{"formula": "H-containing amorphous SiBCN (8 at.% H, simulated as Si₂₈B₂₄N₅₄C₈H₁₀)", "case": "reaction B-N + H2 → B-H + H-N of one molecule with one B-N bond, at one 1.44 Å bond picked for a low product, with the attacked B bonded to 2 N and 1 C, and the leaving N to 1 H and 2 B at angles of 104° and 114° to the bond, at the transition state", "xc": "r²SCAN+rVV10", "remark": "the glass is a bond-switching model; a higher saddle may lie on the way", "ν_imag (rest of the glass frozen) [1/cm]": 1197, "B–N distance (attacked atom to leaving atom) [angstrom]": 1.66, "B–H attack distance (target atom to the attacking atom of the molecule) [angstrom]": 1.36, "distance between the molecule's attacking and transferred hydrogen atoms [angstrom]": 0.96, "N···H distance (leaving atom to transferred atom) [angstrom]": 1.44}
{"formula": "α-cristobalite SiO2(101) with 4.9 Si-CH3 per nm²", "case": "etch step (*O)3Si(CH3) + HCl(g) → (*O)3SiCl + CH4(g) (HCl replacing CH3), 1.63 nm² supercell", "xc": "HSE06-D3(BJ)//r²SCAN+rVV10 with a ωB97M-V cluster correction", "remark": "r2SCAN+rVV10 missed its lab check on barriers", "intrinsic activation barrier (referenced to the adsorbed reactants) [eV]": 2.11, "ΔETS vs. isolated reactants [eV]": 1.81, "energy barrier for the back reaction from the adsorbed product complex [eV]": 2.96, "largest forward energy span between any two states of the reaction profile, including desorption [eV]": 2.11}
{"formula": "baddeleyite-type HfO₂", "case": "rhenium replacing hafnium (ReHf), overall spin moment 0 μB when the defect charge is +3, 1 μB when it is +2", "xc": "r2SCAN", "remark": "the host also self-traps holes; such barriers missed their lab check, and real ones can be far lower", "classical hole capture barrier at charge +2 from the configuration coordinate diagram [eV]": 0.00, "Marcus hole-capture barrier, q = +2 [eV]": 0.00}
{"formula": "H* on clean InP(110)", "case": "coverage of 0.68 nm⁻²", "xc": "ωB97M-V//r²SCAN+rVV10", "remark": "the same calculation in r2SCAN+rVV10 missed its lab check", "energy of adsorption, negative when adsorption is favorable [eV]": -1.99, "adsorption energy E_ads, with ½ E(H₂) as the adsorbate reference [eV]": 0.36}
{"formula": "amorphous HfO2 on amorphous InGaZn4O7", "case": "O atom (bonded to 3 Hf at 1.95 to 2.24 Å; 5.6 Å into the amorphous HfO2 from the interface) in a stack", "xc": "r²SCAN ΔSCF on HSE06 geometries", "remark": "atoms' shifts narrowly missed their lab check; one small model of the interface; includes this model's interface dipole", "ΔBE(O 1s) vs. the amorphous InGaZn₄O₇ interior mean [eV]": -0.20}
{"formula": "AlN in the amorphous state", "case": "reaction Al-N + H2O → Al-OH + H-N of one molecule with one Al-N bond, at one 1.86 Å bond picked for a low product, with the attacked Al bonded to 4 N, and the leaving N to 4 Al at angles of 94°, 101° and 139° to the bond", "xc": "r²SCAN+rVV10", "remark": "a learned potential made the glass; other bonds change too; the molecule falls apart with no barrier; the attacked bond doesn't fully break", "ZPE correction to the reaction energy (from the gas-phase molecule and pristine glass) [eV]": 0.16}
{"formula": "bare a-InGaZnO₄ surface", "case": "surface Ga atom (bonded to 4 O, and to N of the adsorbate; 2.0 Å below the adsorbate-free surface's top heavy atom) beside intact adsorbed In(NMe2)3, surface coverage 0.86 nm⁻²", "xc": "PBEsol ΔSCF on r²SCAN+rVV10 geometries", "remark": "its lab check passed, but had no case like this; one small patch, and a learned potential made the glass", "Ga 2p3/2 binding energy shift relative to the substrate peak [eV]": 0.17}
{"formula": "β-Si₃N₄", "case": "silver replacing silicon (AgSi), ground-state structure at each charge state q", "xc": "HSE06", "remark": "not checked against measurements", "(-2/-3) charge transition level above the VBM [eV]": 3.20, "rate of change with pressure of ET − EV for the (-2/-3) level [meV/GPa]": 13, "pressure dependence of the (-2/-3) level depth below EC, d(EC − ET)/dP [meV/GPa]": 1}
{"formula": "Cu (111), bare", "case": "Mo(CO)6 adsorbed, 0.88 nm² periodic slab, gas held at 10 Pa", "xc": "transition-state theory on rev-vdW-DF2//r²SCAN+rVV10", "remark": "this method missed its lab check on desorption", "log10 of the equilibrium site occupancy (fraction of sites) by the intact molecule at 250 °C, neglecting reactions": -13.1}
{"formula": "the reaction Al(acac)* → Al* + acac* on Al/Co-terminated CoAl(110)", "case": "acac: acetylacetonate", "xc": "rev-vdW-DF2", "remark": "this method puts whole depositions too far uphill", "ΔE of reaction with adsorbates at infinite separation [eV]": 0.86}
{"formula": "bare (0001)-oriented cobalt surface", "case": "surface Co atom (bonded to H and 9 Co; level with the adsorbate-free surface's top heavy atom; one of 3 alike) beside adsorbed atomic H, surface coverage 1.19 nm⁻²", "xc": "RPBE ΔSCF on r²SCAN+rVV10 geometries", "remark": "about the mean of a spin-split line", "Co 2p3/2 binding energy shift relative to the substrate peak [eV]": -0.14}
{"formula": "W (110), bare", "case": "Mo(CO)6 adsorbed on a full inhibitor layer of thiophene (bound by thiophene → C4H4S*; 2.7 per nm²), less one molecule per cell,, 1.48 nm² surface unit cell", "xc": "transition-state theory on optB88-vdW//r²SCAN+rVV10", "remark": "not checked against measurements; with estimated vibrations", "Arrhenius E_des for intact molecular desorption at 250 °C [eV]": 0.56, "log10 of the first-order rate constant for molecular desorption in s⁻¹ at 150 °C": 9.7, "log10 of the first-order rate constant for molecular desorption in s⁻¹ at 250 °C": 11.0, "log10 of the first-order rate constant for molecular desorption in s⁻¹ at 350 °C": 11.9}